Within transition-state theory on ωB97M-V//r2SCAN+rVV10, HfCl4 adsorbed on a full inhibitor layer of methanethiol (bound by MeSH + OH* → CH3S* + H2O; 3.3 per nm²), less one molecule per cell, on a-HfO2 with an OH site density of 6.7 sites/nm² (1.19 nm² surface unit cell, gas-phase pressure of 10 Pa) (remark: not checked against measurements; one patch of a glass that a learned potential made; with estimated vibrations) is found to have a base-10 logarithm of the equilibrium fractional coverage of the intact adsorbate at 250 °C, without reactions of 0.0.

The reaction [C2H3O2]* + RuCpEt(CO)2 → [C2H3O2]Ru(C5H5)Et(CO)* + CO (RuCpEt(CO)2 = dicarbonyl(cyclopentadienyl)(ethyl)ruthenium) at a full inhibitor layer of acetic acid (bound by AcOH + OH* → C2H3O2* + H2O; 3.4 per nm²) on a-SiO2 with an OH site density of 4.1 sites/nm² (1.45 nm² surface unit cell, gas-phase pressure of 10 Pa) was studied in transition-state theory on rev-vdW-DF2//r2SCAN+rVV10 (remark: not checked against measurements; an unconfirmed saddle; one patch of a glass that a learned potential made; the slab has a lower form; with estimated vibrations), where its log10(k/s⁻¹) from the adsorbed state at 250 °C equals -10.3.

The reaction [C4H9S]* + SiH3(NSi2H6) → NSi2H6* + [C4H9S]SiH3 at a full inhibitor layer of butanethiol (bound by BuSH → C4H9S* + ½ H2; 5.6 per nm²), less one molecule per cell, on clean TiN(100) surface (1.78 nm² of surface per supercell) was studied in rev-vdW-DF2//r2SCAN+rVV10 (remark: not checked against measurements; a higher saddle may lie on the way; an unconfirmed saddle; its electronic state is in doubt; other bonds change too; the reference layer relaxed to a lower form), where its activation barrier relative to the adsorbed state equals 2.01 eV.

Within transition-state theory on r2SCAN+rVV10, the reaction MoF6 → MoF5* + F* at a full inhibitor layer of aniline (bound by aniline → C6H6N* + ½ H2; 2.7 per nm²) on bare (110) face of tungsten (1.48 nm² surface unit cell, gas-phase pressure of 10 Pa) (remark: not checked against measurements; from a constrained structure, not a true saddle; the product can fall back, so it assumes a further step that takes 1 s; with estimated vibrations) is found to have a log10 of the net turnover frequency in s⁻¹ at 250 °C, neglecting competing reactions of 0.4, a log10 of the net turnover frequency in s⁻¹ at 400 °C, neglecting competing reactions of 0.3 and a log10 of the net turnover frequency in s⁻¹ at 550 °C, neglecting competing reactions of 0.2.

Within r2SCAN+rVV10, the reaction Ru(EtCp)2 → C14H17Ru* + H* (by C-H scission; Ru(EtCp)2 = bis(ethylcyclopentadienyl)ruthenium) at a full inhibitor layer of 1,2-ethanedithiol (bound by ethanedithiol → C2H5S2* + ½ H2; 6.1 per nm²) on bare (111) face of copper (1.48 nm² of surface per supercell) (remark: not checked against measurements; a surface atom is drawn up, over an unknown barrier; from a constrained structure, not a true saddle) is found to have a TS energy relative to separated reactants of 2.28 eV, an activation barrier relative to the adsorbed state of 3.02 eV and a transition-state destabilization by the inhibitor (positive if raised), inhibited minus uninhibited surface at their respective best sites of 2.32 eV.

Within transition-state theory on r2SCAN+rVV10, tricarbonyl(trimethylenemethane)ruthenium adsorbed on a full inhibitor layer of (dimethylamino)trimethylsilane (bound by SiMe3(NMe2) → SiC3H9* + C2H6N*; 1.1 per nm²), less one molecule per cell, on O-precovered Ru(0001) (θ = 0.25 ML, hcp hollows, 2×2 structure) (1.76 nm² of surface per supercell) (remark: not checked against measurements; with estimated vibrations) is found to have an Arrhenius activation energy Ea,des for desorption of the intact molecule, T = 250 °C of 3.04 eV, a log10 of the prefactor of molecular desorption in s⁻¹ at 250 °C of 20.7, a log10 of the rate constant for non-dissociative desorption in s⁻¹ at 150 °C of -15.5, a log10 of the rate constant for non-dissociative desorption in s⁻¹ at 250 °C of -8.6 and a log10 of the rate constant for non-dissociative desorption in s⁻¹ at 350 °C of -3.9.

The reaction Hf(NMe2)4 → C8H23HfN4* + H* (by C-H scission; Hf(NMe2)4 = tetrakis(dimethylamido)hafnium) at a full inhibitor layer of butylphosphonic acid (bound by BuPO3H2 → PC4H10O3* + ½ H2; 5.4 per nm²), less one molecule per cell, on bare (0001) face of cobalt (1.47 nm² surface unit cell, gas-phase pressure of 10 Pa) was studied in transition-state theory on optB88-vdW//r2SCAN+rVV10 (remark: not checked against measurements; from a constrained structure, not a true saddle; the final products' energy is unknown; with estimated vibrations), where its log10 of the net turnover frequency in s⁻¹ at 150 °C, neglecting competing reactions equals -46.8, its log10 of the net turnover frequency in s⁻¹ at 250 °C, neglecting competing reactions equals -38.9 and its log10 of the net turnover frequency in s⁻¹ at 350 °C, neglecting competing reactions equals -33.5.

Within rev-vdW-DF2//r2SCAN+rVV10, the reaction Si-H* + MoCl5 → Si-MoCl4* + HCl on (0001)-oriented β-Si3N4 surface exposing 6.0 Si-H sites/nm² and 6.0 NH sites/nm² (1.50 nm² of surface per supercell) (remark: r2SCAN+rVV10 missed its lab check on barriers; an approximate top, which may be no true saddle) is found to have a TS energy relative to separated reactants of 0.61 eV.